Simulation summary

| compound | space group | case | theory | remark | result | experiment |
|---|---|---|---|---|---|---|
| CdAlAsS | R3m | - | DFT (PBEsol) | without LO-TO splitting | highest optical phonon frequency at Γ 408 cm-1 | - |
| strontium pyroniobate | Cmc2₁ | - | DFT-LDA | - | calculated direct band gap 2.755 eV | band gap = 3.9 eV (layered perovskite) |
| Ag2HgGeSe3Te | Cm | at 3 GPa | r2SCAN meta-GGA | without LO-TO splitting | highest optical phonon frequency at Γ 289 cm-1 | - |
| CsInMo₂O₈ | P3̄m1 | - | DFT (PBEsol) | - | E_f -2.01 eV/atom | - |